DFT results

According to r2SCAN+rVV10, the reaction Hf-O + H2 → Hf-H + H-O of one molecule with one Hf-O bond in Hf<sub>2</sub>Si<sub>2</sub>O<sub>5</sub>N<sub>2</sub> with an amorphous structure (at one 2.11 Å bond picked as typical, with the attacked Hf bonded to 4 O and 2 N, and the leaving O to 1 Si and 2 Hf at angles of 97° and 100° to the bond, at the transition state) (remark: a learned potential made the glass; other bonds change too) has an imaginary wavenumber ν̃‡ with the spectator glass atoms fixed of 97 1/cm, a separation between the Hf under attack and the departing O of 2.93 angstrom, a r(Hf_attacked–H_mol) for the molecule's attacking atom of 2.04 angstrom, a d(H_attacking–H_transferred) of 1.21 angstrom and a leaving O–transferred H separation of 1.07 angstrom.
According to r2SCAN+rVV10, the reaction Si-O + H2 → Si-H + H-O of one molecule with one Si-O bond in a-SiO_x with x = 1.75 (simulation cell: Si<sub>40</sub>O<sub>70</sub>) (at the activated complex for one 1.63 Å bond taken because it yields a low product, the attacked Si being bonded to 4 O and the leaving O to 2 Si at an angle of 139° to that bond) (remark: the glass is a bond-switching model) has an imaginary wavenumber ν̃‡ with the spectator glass atoms fixed of 1084 1/cm, a separation between the Si under attack and the departing O of 1.93 angstrom, a r(Si_attacked–H_mol) for the molecule's attacking atom of 1.66 angstrom, a d(H_attacking–H_transferred) of 1.05 angstrom and a leaving O–transferred H separation of 1.19 angstrom.
According to r2SCAN+rVV10, the reaction Si-O + CH3OH → Si-OCH3 + H-O of one molecule with one Si-O bond in amorphous SiO<sub>2</sub> with one OH group per six Si atoms (Si<sub>36</sub>O<sub>75</sub>H<sub>6</sub> model) (in the transition-state structure for one 1.63 Å bond of the attacked SiO4 unit, selected for a low-energy TS, the leaving O bridging 2 Si at an angle of 138°) (remark: the glass is a bond-switching model) has an imaginary wavenumber ν̃‡ with the spectator glass atoms fixed of 640 1/cm, a separation between the Si under attack and the departing O of 2.05 angstrom, a Si–O distance (attacked atom to the molecule's O) of 1.74 angstrom, a distance d(O–H) between the molecule's O and the H being transferred of 1.13 angstrom and a leaving O–transferred H separation of 1.29 angstrom.
At the r2SCAN+rVV10 level, the reaction Si-O + HCl → Si-Cl + H-O of one molecule with one Si-O bond in amorphous SiO2 of ordinary density, built by bond switching (at one 1.62 Å bond picked for a low transition state, with the attacked Si bonded to 4 O, and the leaving O to 2 Si at an angle of 122° to the bond, at the transition state) (remark: the glass is a bond-switching model; the attacked bond doesn't fully break) shows an imaginary wavenumber ν̃‡ with the spectator glass atoms fixed of 360 1/cm, a separation between the Si under attack and the departing O of 1.73 angstrom, a Si–Cl distance (attacked atom to the molecule's Cl) of 2.58 angstrom, a distance d(Cl–H) between the molecule's Cl and the H being transferred of 1.63 angstrom and a leaving O–transferred H separation of 1.14 angstrom.
According to r2SCAN+rVV10, the reaction Al-O + H2 → Al-H + H-O of one molecule with one Al-O bond in Al<sub>2</sub>SiO<sub>5</sub> with an amorphous structure (at the transition state for one representative 1.74 Å Al–O bond, attacked Al coordinated by 4 O, leaving O by 3 Al at 100° and 129° to that bond) (remark: a learned potential made the glass; other bonds change too; the attacked bond doesn't fully break; a higher saddle may lie on the way) has an imaginary wavenumber ν̃‡ with the spectator glass atoms fixed of 181 1/cm, a separation between the Al under attack and the departing O of 1.92 angstrom, a r(Al_attacked–H_mol) for the molecule's attacking atom of 1.73 angstrom, a d(H_attacking–H_transferred) of 1.26 angstrom and a leaving O–transferred H separation of 1.07 angstrom.
According to r2SCAN+rVV10, the reaction Ge-Se + HCl → Ge-Cl + H-Se of one molecule with one Ge-Se bond in GeSe<sub>2</sub> with an amorphous structure (in the transition-state structure for one 2.44 Å bond of the attacked GeSe2 unit, selected for a low-energy TS, the leaving Se bridging 2 Ge at an angle of 94°) (remark: a learned potential made the glass; the attacked bond doesn't fully break) has an imaginary wavenumber ν̃‡ with the spectator glass atoms fixed of 273 1/cm, a separation between the Ge under attack and the departing Se of 2.58 angstrom, a Ge–Cl distance (attacked atom to the molecule's Cl) of 2.59 angstrom, a distance d(Cl–H) between the molecule's Cl and the H being transferred of 1.56 angstrom and a leaving Se–transferred H separation of 1.73 angstrom.
At the r2SCAN+rVV10 level, the reaction Si-C + H2 → Si-H + H-C of one molecule with one Si-C bond in a-SiCN:H (21 at.% H, Si<sub>46</sub>N<sub>32</sub>C<sub>26</sub>H<sub>28</sub>) (at one 1.9 Å bond picked for a low product, with the attacked Si bonded to 2 N and 2 C, and the leaving C to 3 Si at angles of 110° and 117° to the bond, at the transition state) (remark: the glass is a bond-switching model; other bonds change too) shows an imaginary wavenumber ν̃‡ with the spectator glass atoms fixed of 535 1/cm, a separation between the Si under attack and the departing C of 3.37 angstrom, a r(Si_attacked–H_mol) for the molecule's attacking atom of 2.17 angstrom, a d(H_attacking–H_transferred) of 0.78 angstrom and a leaving C–transferred H separation of 2.16 angstrom.
According to r2SCAN+rVV10, the reaction Si-H + HBr → Si-Br + H2 of one molecule with one Si-H bond in a-SiC:H with 42 at.% H (modeled as Si<sub>40</sub>C<sub>44</sub>H<sub>60</sub>) (at one 1.49 Å bond picked for a low transition state, with the attacked Si bonded to 1 H and 3 C, and the leaving H to 1 Si, at the transition state) (remark: the glass is a bond-switching model) has an imaginary wavenumber ν̃‡ with the spectator glass atoms fixed of 252 1/cm, a separation between the Si under attack and the departing H of 1.92 angstrom, a Si–Br distance (attacked atom to the molecule's Br) of 2.99 angstrom, a distance d(Br–H) between the molecule's Br and the H being transferred of 2.17 angstrom and a d(H_leaving–H_transferred) of 0.80 angstrom.
At the r2SCAN+rVV10 level, the reaction Si-O + NH3 → Si-NH2 + H-O of one molecule with one Si-O bond in a-SiO_x with x = 1.5 (simulation cell: Si<sub>44</sub>O<sub>66</sub>) (at the TS for cleavage of one typical Si–O bond (length 1.61 Å, Si–O–Si angle 165°, Si center bound to 4 O, departing O to 2 Si)) (remark: the glass is a bond-switching model) shows an imaginary wavenumber ν̃‡ with the spectator glass atoms fixed of 174 1/cm, a separation between the Si under attack and the departing O of 2.51 angstrom, a Si–N distance (attacked atom to the molecule's N) of 1.83 angstrom, a distance d(N–H) between the molecule's N and the H being transferred of 1.06 angstrom and a leaving O–transferred H separation of 1.59 angstrom.
According to r2SCAN+rVV10, the reaction P=O + HCl → P(Cl)-OH of one molecule with one P=O bond in Si<sub>32</sub>P<sub>4</sub>O<sub>74</sub> model of phosphosilicate glass with one phosphorus atom per eight silicon atoms (at one 1.45 Å bond picked as typical, with the attacked P bonded to O at 1.45, O at 1.57, O at 1.57 and O at 1.58 Å, and the double bond's O to 1 P, at the transition state) (remark: the glass is a bond-switching model) has an imaginary wavenumber ν̃‡ with the spectator glass atoms fixed of 561 1/cm, a distance between the attacked P and the O of the double bond of 1.58 angstrom, a P–Cl distance (attacked atom to the molecule's Cl) of 2.33 angstrom, a distance d(Cl–H) between the molecule's Cl and the H being transferred of 3.11 angstrom and a distance from the double bond's O to the transferred H of 0.97 angstrom.
At the r2SCAN+rVV10 level, the reaction Si-Si + H2 → Si-H + H-Si of one molecule with one Si-Si bond in silicon-rich hydrogenated amorphous silicon nitride (SiN:H) with 13% H (modelled as Si52N56H16) (at one 2.43 Å bond picked as typical, with the attacked Si bonded to 1 H, 2 N and 1 Si, and the leaving Si to 3 N and 1 Si at angles of 91°, 98° and 145° to the bond, at the transition state) (remark: the glass is a bond-switching model; other bonds change too) shows an imaginary wavenumber ν̃‡ with the spectator glass atoms fixed of 1227 1/cm, an attacked silicon to leaving silicon distance of 2.78 angstrom, a r(Si_attacked–H_mol) for the molecule's attacking atom of 1.70 angstrom, a d(H_attacking–H_transferred) of 1.19 angstrom and a leaving Si–transferred H separation of 1.84 angstrom.
According to r2SCAN+rVV10, the reaction Ta-O + CH3OH → Ta-OCH3 + H-O of one molecule with one Ta-O bond in amorphous Ta2O5 (at one 1.97 Å bond picked for a low transition state and for a low product, with the attacked Ta bonded to 6 O, and the leaving O to 2 Ta at an angle of 171° to the bond, at the transition state) (remark: a learned potential made the glass; other bonds change too; the attacked bond doesn't fully break) has an imaginary wavenumber ν̃‡ with the spectator glass atoms fixed of 339 1/cm, a separation between the Ta under attack and the departing O of 2.14 angstrom, a Ta–O distance (attacked atom to the molecule's O) of 2.90 angstrom, a distance d(O–H) between the molecule's O and the H being transferred of 1.25 angstrom and a leaving O–transferred H separation of 1.17 angstrom.
According to r2SCAN+rVV10, the reaction As-Se + HCl → As-Cl + H-Se of one molecule with one As-Se bond in As<sub>2</sub>Se<sub>3</sub> with an amorphous structure (at the TS for cleavage of one typical As–Se bond (length 2.41 Å, As–Se–As angle 93°, As center bound to 3 Se, departing Se to 2 As)) (remark: a learned potential made the glass; the highest of 2 saddles) has an imaginary wavenumber ν̃‡ with the spectator glass atoms fixed of 240 1/cm, a separation between the As under attack and the departing Se of 2.48 angstrom, an As–Cl distance (attacked atom to the molecule's Cl) of 2.91 angstrom, a distance d(Cl–H) between the molecule's Cl and the H being transferred of 1.64 angstrom and a leaving Se–transferred H separation of 1.68 angstrom.
According to r2SCAN+rVV10, the reaction Si-N + CH3OH → Si-OCH3 + H-N of one molecule with one Si-N bond in amorphous SiBCN with 8% H (modelled as Si28B24N54C8H10) (at one 1.77 Å bond picked for a low transition state, with the attacked Si bonded to 3 N and 1 C, and the leaving N to 1 H, 1 B and 1 Si at angles of 108° and 146° to the bond, at the transition state) (remark: the glass is a bond-switching model; other bonds change too) has an imaginary wavenumber ν̃‡ with the spectator glass atoms fixed of 42 1/cm, a separation between the Si under attack and the departing N of 2.76 angstrom, a Si–O distance (attacked atom to the molecule's O) of 1.83 angstrom, a distance d(O–H) between the molecule's O and the H being transferred of 0.98 angstrom and a leaving N–transferred H separation of 2.78 angstrom.
According to r2SCAN+rVV10, the reaction Hf-O + NH3 → Hf-NH2 + H-O of one molecule with one Hf-O bond in La<sub>2</sub>Hf<sub>2</sub>O<sub>7</sub> with an amorphous structure (at the transition state, for one typical 2.02 Å Hf–O bond, with the attacked Hf bonded to 6 O and the leaving O to 2 Hf and 1 La at 104° and 138° to the bond) (remark: a learned potential made the glass; other bonds change too; the attacked bond doesn't fully break) has an imaginary wavenumber ν̃‡ with the spectator glass atoms fixed of 931 1/cm, a separation between the Hf under attack and the departing O of 2.13 angstrom, a Hf–N distance (attacked atom to the molecule's N) of 2.31 angstrom, a distance d(N–H) between the molecule's N and the H being transferred of 1.42 angstrom and a leaving O–transferred H separation of 1.16 angstrom.
At the r2SCAN+rVV10 level, the reaction Sn-O + H2 → Sn-H + H-O of one molecule with one Sn-O bond in ZnSnO<sub>3</sub> with an amorphous structure (at one 1.96 Å bond picked for a low transition state, with the attacked Sn bonded to 5 O, and the leaving O to 2 Zn and 1 Sn at angles of 104° and 124° to the bond, at the transition state) (remark: a learned potential made the glass; reducing the cations instead may be far more favourable; the attacked bond doesn't fully break; a higher saddle may lie on the way) shows an imaginary wavenumber ν̃‡ with the spectator glass atoms fixed of 582 1/cm, a separation between the Sn under attack and the departing O of 2.05 angstrom, a r(Sn_attacked–H_mol) for the molecule's attacking atom of 2.56 angstrom, a d(H_attacking–H_transferred) of 1.06 angstrom and a leaving O–transferred H separation of 1.15 angstrom.